At the r²SCAN + SOC level, hole transport in cadmium zinc oxide (Cd$_3$ZnO$_4$) (space group Pmn2$_1$) (remark: The undoped crystal's own electrons and holes change the coefficient by 10 μV/K or more up to 10¹⁸ per cm³ at 300 K, up to 10¹⁹ at 600 K and up to 10²⁰ at 900 K, and the second set's often at heavier doping and lower temperature too. Those values, of which some even have their sign reversed, hang on the gap, and on giving electrons and holes the same relaxation time. r2SCAN usually makes a gap too narrow. HSE06 gives these bands a gap of 1.29 eV) shows a Seebeck coefficient at 600 K (doping 1e+18 per cm³) of -175 μV/K, a Seebeck coefficient at 600 K (doping 1e+19 per cm³) of 187 μV/K, a Seebeck coefficient at 600 K (doping 1e+20 per cm³) of 330 μV/K and a Seebeck coefficient at 600 K (doping 1e+21 per cm³) of 160 μV/K.
At the r²SCAN + SOC level, electrons in CaSiF6 (space group Fm-3m) shows a Seebeck coefficient at 600 K (doping 1e+18 per cm³) of -525 μV/K, a Seebeck coefficient at 600 K (doping 1e+19 per cm³) of -329 μV/K and a Seebeck coefficient at 600 K (doping 1e+20 per cm³) of -148 μV/K.
At the DFT (r2SCAN) level, calcium zinc oxide (Ca$_4$ZnO$_5$) (space group I4) (remark: signs depend on the cell's orientation) shows a second-harmonic coefficient (d33) of 3.37 pm/V and a second-harmonic coefficient (d31) of -0.21 pm/V.
According to r²SCAN+rVV10, bismuth manganese sulfide (Bi$_4$MnS$_7$) (space group C2/m) has a highest phonon frequency of 311 cm-1 and a highest longitudinal phonon frequency at gamma of 308 cm-1.